Q: What does optB88-vdW//rev-vdW-DF2 give for adsorbed H atom on CH2CHCHCH2-precovered Mo(110), CH2CHCHCH2 precoverage 1.8 × 10¹⁴ cm⁻² (1.12 nm² cell) (remark: the same calculation in rev-vdW-DF2 missed its lab check on clean surfaces)?
A: The formation energy relative to H2(g) is -0.76 eV and the ΔE_ads relative to the clean surface (positive = weaker adsorption) is -0.08 eV.

Task: estimate the rev-vdW-DF2 result for CH3NCCH adsorbed on the Ru (10-11) facet (remark: this method missed its lab check).
Answer: formation energy (gas-phase references: CH4, NH3, H2) 1.97 eV

Q: What does r2SCAN+rVV10//rev-vdW-DF2 give for cyclo[CCCH2CH2CCCH2CH](ads) on Ir(111) (remark: the same calculation in rev-vdW-DF2 missed its lab check)?
A: The ΔE_form (ref. CH4(g) and H2(g)) is 7.71 eV.

Q: What does HSE06 (relaxed in HSE06) give for amorphous InGaZnO4 containing an O_i defect (at a site where it rests at charge 0 as a peroxide ion, with O bonded to Ga at 1.88 Å, Zn at 1.98 Å, and O bonded to Zn at 2.02 Å, In at 2.45 Å, Fermi level at the conduction band minimum, against ½O2) (remark: a learned potential made the glass; not checked against measurements, and a related check on crystals missed; one site in one model)?
A: The E_form, charge state 0 is 0.90 eV.